Computed values

We ran r2SCAN+U+rVV10 on Fe₃Sb₂O₄Br₄ in No. 64 and found that its energy above hull is 0.0 meV/atom, its density is 4.68 g/cm³ and its formation energy with spin-orbit coupling is -1.216 eV/atom.
When plumbic oxide in No. 141 is calculated with DFT-r2SCAN, the mean Bader charge (Pb) is 2.19 e and the mean Bader charge (O) is -1.09 e.
When Fe2MnSn in I4mm is calculated with DFT-r2SCAN, the unscreened plasma energy of free electrons is 1.71 eV, the least unscreened plasma energy over polarisations is 1.60 eV, the lowest plasmon is 16.26 eV, the sunlight absorbed by an opaque piece is 44 %, the daylight through a 10 nm film is 21 % and the width of hyperbolic range is 0.00 eV.
We ran DFT-r2SCAN on Sr₂HgO₂Br₂ in No. 12 and found that its shear modulus is 15.4 GPa, its Young's modulus is 41.3 GPa, its Poisson ratio is 0.34, its density is 5.71 g/cm³, its hydrostatic bulk modulus is 43.7 GPa and its universal anisotropy index is 0.60.
We ran r2SCAN+U on Mg₃₀ZnVO₃₂ in No. 123 and found that its field gradient Vzz (Zn) is 0.21 ×10²¹ V/m², its field gradient's asymmetry (Zn) is 0.00, its quadrupole coupling size (Zn) is 0.629 MHz, its highest NQR line (Zn) is 0.189 MHz, its field gradient Vzz (V) is 0.063 ×10²¹ V/m² and its field gradient's asymmetry (V) is 0.00.
We ran DFT-r2SCAN on Sc₂SnS₄ in No. 63 and found that its electron mass (along a) is 0.40 m_e, its electron mass (along b) is 0.72 m_e and its electron mass (along c) is 1.9 m_e.
When Gd₂TeS₂ in No. 164 is calculated with r2SCAN+rVV10, the electron density of states mass is 2.0 m_e, the effective density of conduction states at 300 K is 7.2e+19 per cm³, the distance to the next conduction band of its spin is 0.04 eV, the hole mass is 0.55 m_e, the hole density of states mass is 0.50 m_e and the effective density of valence states at 300 K is 9e+18 per cm³.
When YScNb₂Ge₂ in No. 99 is calculated with DFT-r2SCAN, the mean Bader charge (Y) is 1.56 e, the mean Bader charge (Sc) is 1.45 e, the mean Bader charge (Nb) is 0.40 e and the mean Bader charge (Ge) is -1.90 e.
We ran r2SCAN+U on Rb₂FeF₅ in No. 62 and found that its mean field temperature is 125 K, its Curie Weiss temperature is -128 K, its magnon bandwidth is 13 meV, its fastest magnon speed is 5.6 km/s and its slowest magnon speed is 0.46 km/s. When it is measured, the Curie-Weiss temperature is -125 K (magnetic susceptibility).
We ran DFT-r2SCAN on ordered MgIn₀.₂₅Ga₀.₇₅ in No. 123 and found that its formation energy is -0.10 eV/atom.
When Ti₂Ir₂GaAl in No. 187 is calculated with DFT-r2SCAN, the quadrupole coupling size (Ga) is 27.2 MHz, the highest NQR line (Ga) is 13.6 MHz, the field gradient Vzz (Al) is 2.36 ×10²¹ V/m², the field gradient's asymmetry (Al) is 0.01, the quadrupole coupling size (Al) is 8.35 MHz and the highest NQR line (Al) is 2.51 MHz.
We ran r2SCAN+rVV10 on C₁₈H₁₆N₄Pt in No. 15 and found that its nearest neighbours (H–C) is 1.08 Å, its nearest neighbours (N–C) is 1.16 Å, its nearest neighbours (C–C) is 1.36 Å and its nearest neighbours (Pt–C) is 1.99 Å.
We ran DFT-r2SCAN on Nb₅V₂Mo₅ in No. 12 and found that its width of hyperbolic range is 0.00 eV and its mean interband ε2 from 800 to 2500 nm is 51.
When HfMoAl in No. 74 is calculated with DFT-r2SCAN, the absorption of a small sphere in water (400 to 700 nm) is 14 μm²/μm³ and the absorption of a small sphere in water (700 to 1350 nm) is 4.2 μm²/μm³.
We ran DFT-r2SCAN on Au₄InSn₂Bi in No. 139 and found that its mean Bader basin volume (Au) is 25.9 Å³, its mean Bader basin volume (In) is 19.1 Å³, its mean Bader basin volume (Sn) is 21.2 Å³ and its mean Bader basin volume (Bi) is 24.1 Å³.
When Zn₂(TeO₃)Br₂ in No. 56 is calculated with DFT-HSE06, the theoretical least direct gap is 4.58 eV, the theoretical band gap with spin-orbit coupling is 4.43 eV and the theoretical least direct gap with spin-orbit coupling is 4.46 eV.